Simulation summary

compound & case & theory & remark & result \\
\hline
defect complex of an oxygen vacancy and an added selenium atom near the a-SiO$_{2}$/a-InGaZnO$_{4}$ heterointerface & 1.3 Å into the amorphous InGaZnO4 from interface 1 & TASK & one site in one model; includes a wider rearrangement of the stack; the same calculation in HSE06 missed its lab check & transition level above valence band of amorphous InGaZnO4 (+2/0) 1.03 eV \\
interstitial O near the interface of amorphous Al2O3 on amorphous InGaZnO4 & 1.5 Å into the amorphous InGaZnO4 from interface 2, bonded to 1 In + 2 O at charge +2, bonded to 1 Al + 1 Ga + 1 In + 1 Zn at charge -2 & TASK & one site in one model; a metastable level in HSE06; the glass itself may hold the carrier; its depth differs with its charge; the same calculation in HSE06 missed its lab check & transition level above valence band of amorphous InGaZnO4 (0/-1) 0.71 eV \\